Calculated properties

When Al6Pt3Ni2Co (Pm) is calculated with HSE06 hybrid DFT, the formation energy from the elements is -0.8 eV per atom.
We ran WC on TiSrH4 (R-3m) and found that its formation energy from the elements is -0.4 eV per atom.